First-principles data

GGA-PBEsol predicts that Cu_Ga⁰ in Ca3 Cu7 Ga2 (C2/m, monoclinic) (supercell size: 36 atoms) has a density of states within about 0.4 eV of the Fermi level of 0.470 states/eV per atom.
GGA-PBEsol predicts that Pt_Cu in Cu1 Ru3 Ta2 Ti2 (R3m, rhombohedral) (1/4 substitution) has a substitution energy of -0.98 eV.
HSE gives the (10-10) surface of Al1 Cu3 Ti2 (P6_3/mmc, hexagonal) (t_film = 4.3 Å) a work function of 3.87 eV.
When undoped ZnTiO3 (R-3) is measured, the band gap is 3.1 eV. r2SCAN+rVV10 predicts that Sc_Zn in LiNbO3-type ZnTiO3 (1/8 substitution) has a computed widest gap near the Fermi level of 3.217 eV and a computed gap between filled and empty levels of 0.000 eV.
r²SCAN gives the (010) surface of InAlTe3 (P21/c) (4.1 Å film) an ionization energy of 5.54 eV.
r²SCAN gives V_K⁰ in Br2 Cl1 In2 K1 (I4/mmm, tetragonal) (supercell size: 30 atoms) a mean outward shift of the defect site's first shell of neighbours of 0.197 Å and a largest shift of a host atom of 0.248 Å.
r²SCAN predicts that the (010) surface of Cd1 Se1 Te1 Zn1 (Cc, monoclinic) (t_film = 8.6 Å) has an ionization energy of 5.72 eV.
DFT-LDA gives AcBr2I (Cmcm) a hole mass (harmonic mean over directions) of 0.759 m_e.
vdW-DF-C09 predicts that the (110) surface of Ru2RhNi2Al5 (P4mm) (6.3 Å film) has a density of states within about 0.2 eV of the Fermi level of 0.520 states/eV per atom.
r2SCAN+rVV10 gives Co1 In1 Ir1 Sc1 (F-43m, cubic) an energy of formation of -0.47 eV/atom.
r2SCAN+D3(BJ)-ATM gives S_As (site 1 of 2) in As3 Ga5 Se3 (Pmm2, orthorhombic) (1/12 substitution) a substitution energy of 0.64 eV.
HSE predicts that Se_O (next to 4 In) in Al1 In3 O6 (P-6m2, hexagonal) (1/18 substitution) (remark: doubtful: it includes the strain energy of another functional's geometry) has a substitution energy of 2.55 eV.
r²SCAN predicts that Ag1 Cu1 Mo1 Pd5 (Fmm2, orthorhombic) has a volume of 14.8 Å³/atom.
GGA-PBEsol predicts that Si_Ga in Al5 Ga1 La2 (Amm2, orthorhombic) (1/4 substitution) (remark: doubtful) has a substitution energy of -0.07 eV.
r²SCAN predicts that Pb_V in B-V2O5 (C2/c, monoclinic) (1/8 substitution) has a substitution energy of 7.63 eV.
DFT-LDA gives In_Si (4-fold site) in C1 Ge3 Si3 Sn1 (Amm2, orthorhombic) (1/12 substitution) (remark: doubtful: it includes the strain energy of another functional's geometry) a substitution energy of -0.84 eV.
In experiments on bulk SrAg2GeS4 (tetragonal), the band gap is 1.73 eV. HSE predicts that the (001) surface of SrAg2GeS4 (I222) (3.8 Å film) has a computed band gap of 2.90 eV.
GGA-PBEsol predicts that Y_V in Lu1 O4 V1 (C2/c, monoclinic) (1/4 substitution) has a net spin moment of the cell of 2 μB and a largest spin moment on one atom of 0.442 μB.
r2SCAN+D3(BJ)-ATM predicts that the (0001) surface of Mg3 Y1 Zn3 (P6_3/m, hexagonal) (t_film = 6.8 Å) has a surface energy of 1.16 J/m2.
GGA-PBEsol predicts that Ti_Zr (next to 8 In, 1 Mg and 3 Zr) in In6 Mg1 Zr5 (P-1, triclinic) (1/10 substitution) has a substitution energy of 0.42 eV.
r²SCAN gives Pr substituting for La in La2Sn2O7 (Fd-3m) (1 in 8) (remark: doubtful: the cell isn't fully relaxed) a net spin moment of the cell of 2 μB and a largest spin moment on one atom of 1.887 μB.
HISS gives Mg_Cu in auricupride (AuCu3) (8.33% Mg-doped) a density of states within about 0.4 eV of the Fermi level of 0.214 states/eV per atom.
HSE gives B2 ScAl a density of states within about 0.4 eV of the Fermi level of 0.334 states/eV per atom.
r2SCAN+SOC predicts that the (11-20) surface of Mo3 Ta1 Ti2 (P3m1, trigonal) (t_film = 9.1 Å) (remark: doubtful: it includes the strain energy of another functional's geometry) has a surface energy of 2.51 J/m2.
HSE gives Sb substituting for Hf in a sheet of HfZr2S6 (1 in 4) an electron affinity of 6.03 eV.
HISS predicts that Hf1 Mg1 Sn2 (R-3m, rhombohedral) has a density of states within about 0.2 eV of the Fermi level of 0.308 states/eV per atom and a mean Fermi velocity of 9.827 10⁵ m/s.
r²SCAN predicts that the (110) surface of Au1 Pt3 Zn2 (P4/mmm, tetragonal) (t_film = 4.0 Å) has a computed band gap of 0.00 eV.
BEEF-vdW gives a 2D slab of Cl2 O1 Os1 (Immm, orthorhombic) (3 layers thick) (remark: doubtful) a work function of 5.34 eV.
GGA-PBEsol predicts that ZrTi6Si4 (R-3m) has an energy of formation of -0.70 eV/atom.
GGA-PBEsol gives the (100) surface of Nb8Mn (I4/mmm) (9.7 Å film) a density of states within about 0.2 eV of the Fermi level of 1.109 states/eV per atom.
r²SCAN predicts that the (110) surface of Ru2PtNiAl4 (P4/mmm) (10.6 Å film) has a work function of 4.91 eV.
PET-MAD-S 1.6 (machine-learned potential) gives Hf1 Pt8 (I4/mmm, tetragonal) a lowest optical phonon at the zone centre (negative if imaginary) of 80.47 cm⁻¹.